Computed values

Q: What does DFT (r2SCAN) give for BaCoRuGe2 [I-4m2]?
A: The minimum cobalt–germanium bond distance d_min is 2.37 angstrom, the minimum ruthenium–germanium bond distance d_min is 2.37 angstrom and the minimum barium–germanium bond distance d_min is 3.46 angstrom.

Q: What does DFT (r2SCAN) give for Zr3Ta [Pmmn]?
A: The Zr-4d N(E_F) per eV per Zr atom is 0.70 and the Ta-5d N(E_F) per eV per Ta atom is 0.90.

Task: estimate the DFT (r2SCAN) result for La2Pd3Zn6 [P-62m].
Answer: mean Bader basin volume V_Bader of La 21.9 Å³, mean Bader basin volume V_Bader of Pd 22.8 Å³ and mean Bader basin volume V_Bader of Zn 16.2 Å³

Q: What does DFT (r2SCAN) give for Ti5Sb3S [P6_3/mcm]?
A: The average Ti Bader charge is 1.19 e, the average Sb Bader charge is -1.49 e and the average S Bader charge is -1.46 e.